* scandium copper sulfide (Sc3CuS) [Cmcm], (001) face, outermost layer Sc, subsurface S: r2SCAN work function 3.27 eV
* CaMg3SiN4 [I41/a], Mg-site Al, Wyckoff site 16f, x = 0.03, y = 0.09, z = 0.56: r²SCAN with HSE06 band edges E(+1/0) - E_VBM 3.53 eV, E_CBM - E(+1/0) 0.17 eV
* barium strontium oxide (BaSr3O4) [Cmmm], (010) face, outermost layer Sr2O2, subsurface BaSrO2, from the bulk band edges: r2SCAN valence band maximum below the vacuum level 3.89 eV
* Cu2NiSiO5 [C2/m], (11-1) surface, ending in Cu over Cu and O, from the bulk band edges: HSE06 CBM depth below vacuum 3.31 eV
* cubic In2O3, pair made of an In vacancy and In-site Mg: r2SCAN (remark: Mg_In–v_In(+2) can rearrange into a lower defect; the host may rearrange around Mg_In–v_In(+2); v_In(+2) can rearrange into a lower defect; the host may rearrange around v_In(+2)) E_b (energy cost of separating the pair) for Mg_In^{×} + V_In^{••} ⇌ (Mg_In–V_In)^{••} 0.90 eV
* C40 CrSi2 [P6222], (10-10) face, outermost layer half a plane of Cr, subsurface 2 Si, from the bulk band edges: HSE06 valence band maximum below the vacuum level 4.17 eV
* rock salt AgF, (311) face, outermost layer half a plane of Ag, subsurface F: r2SCAN outward relaxation of surface Ag atoms relative to the slab center -0.70 Å
* reidite (ZrSiO4) [I41/a], neutral O vacancy, O-rich: r2SCAN E_f (unrelaxed) 6.47 eV, change in net magnetisation 0.0 μ_B